Calculated properties

formula, system, theory, remark, total energy relative to the ferroelectric orthorhombic (Pca2_1) film [meV per formula unit]
orthorhombic Pbcn HfO2, "clamped to the polar phase's (001) plane at -2% biaxial strain, in its own lowest orientation", GGA-PBEsol, not checked against measurements, 27.8
tetragonal (P42/nmc) ZrO2:Al with Al at a cation-site fraction of 6.25% and compensating V_O at an O-site fraction of 1.56%, "clamped to the polar phase's (111) plane at +2% biaxial strain, in its own lowest orientation, one quasi-random Zr30Al2O63 cell", r²SCAN, "the same calculation in r2SCAN+rVV10 missed its lab check; the polar phase is strongly distorted; the tetragonal cell is distorted, and is tetragonal only on average", 0.7
polar o-ZrO2 with 3.12% of the cations replaced by Mg and 1.56% of the O sites left vacant as compensation, "clamped to the polar phase's (111) plane at -2% biaxial strain, in its own lowest orientation, one quasi-random Zr31MgO63 cell", r2SCAN+rVV10, not checked against measurements, 0.0
"Hf0.5Zr0.5O2 with the monoclinic P21/c structure, Ca acceptors on 3.12% of the cation sublattice, O-site vacancies (1.56%) providing charge compensation", "clamped to the polar phase's (111) plane at -1% biaxial strain, in its own lowest orientation, one quasi-random Zr16Hf15CaO63 cell", HSE06 on r2SCAN+rVV10 geometries, not checked against measurements; the monoclinic phase is strongly distorted, 6.3
tetragonal (P42/nmc) HfO2:Sr with Sr at a cation-site fraction of 3.12% and compensating V_O at an O-site fraction of 1.56%, "clamped to the polar phase's (111) plane at -3% biaxial strain, in its own lowest orientation, one quasi-random Hf31SrO63 cell", HSE06 on r2SCAN+rVV10 geometries, "the same calculation in r2SCAN+rVV10 missed its lab check; the tetragonal cell is distorted, and is tetragonal only on average", -21.3
polar o-ZrO2 with 6.25% of the cations replaced by Ti, "clamped to the polar phase's (111) plane at +2% biaxial strain, in its own lowest orientation, one quasi-random Zr30Ti2O64 cell", r2SCAN+rVV10, not checked against measurements, 0.0
polar o-ZrO2 with 6.25% of the cations replaced by Sc and 1.56% of the O sites left vacant as compensation, "clamped to the polar phase's (111) plane at +1% biaxial strain, in its own lowest orientation, one quasi-random Zr30Sc2O63 cell", GGA-PBEsol, not checked against measurements, 0.0
"Mg:Hf0.5Zr0.5O2 in the antipolar Pbca phase, 3.12 cation% Mg, with compensating V_O on 1.56% of O sites", "clamped to the polar phase's (001) plane at -2% biaxial strain, in its own lowest orientation, one quasi-random Zr16Hf15MgO63 cell", HSE06 on r2SCAN+rVV10 geometries, not checked against measurements, -42.4
"HfO2 with the monoclinic P21/c structure, Ba acceptors on 3.12% of the cation sublattice, O-site vacancies (1.56%) providing charge compensation", "clamped to the polar phase's (111) plane at +2% biaxial strain, in its own lowest orientation, one quasi-random Hf31BaO63 cell", r²SCAN, not checked against measurements, -13.6
orthorhombic Pbcn Hf0.5Zr0.5O2, "clamped to the polar phase's (001) plane at -3% biaxial strain, in its own lowest orientation, one quasi-random Hf16Zr16O64 cell", r²SCAN, not checked against measurements, -22.7
tetragonal (P42/nmc) Hf0.5Zr0.5O2:Sc with Sc at a cation-site fraction of 6.25% and compensating V_O at an O-site fraction of 1.56%, "clamped to the polar phase's (001) plane at -3% biaxial strain, in its own lowest orientation, one quasi-random Hf15Zr15Sc2O63 cell", LDA, the same calculation in r2SCAN+rVV10 missed its lab check, -19.3
"titanium-doped HfO2, antipolar orthorhombic phase (Pbca), dopant concentration 6.25% of cation sites", "clamped to the polar phase's (111) plane at +2% biaxial strain, in its own lowest orientation, one quasi-random Hf30Ti2O64 cell", r2SCAN+rVV10, not checked against measurements, 0.8
tetragonal (P42/nmc) HfO2:Al with Al at a cation-site fraction of 6.25% and compensating V_O at an O-site fraction of 1.56%, "clamped to the polar phase's (001) plane at +2% biaxial strain, in its own lowest orientation, one quasi-random Hf30Al2O63 cell", r2SCAN+rVV10, "this method missed its lab check; the tetragonal cell is distorted, and is tetragonal only on average", 21.6
"Y:Hf0.5Zr0.5O2 in the antipolar Pbca phase, 6.25 cation% Y, with compensating V_O on 1.56% of O sites", "clamped to the polar phase's (111) plane at +2% biaxial strain, in its own lowest orientation, one quasi-random Hf15Zr15Y2O63 cell", GGA-PBEsol, not checked against measurements, -6.7
ZrO2 with the monoclinic P21/c crystal structure, "clamped to the polar phase's (111) plane at +1% biaxial strain, in its own lowest orientation", r²SCAN, not checked against measurements, 18.9
"Ce-doped t-HfO2 (P42/nmc, 6.25% Ce on cation sites)", "clamped to the polar phase's (001) plane at -2% biaxial strain, in its own lowest orientation, one quasi-random Hf30Ce2O64 cell", r²SCAN, the same calculation in r2SCAN+rVV10 missed its lab check, 61.1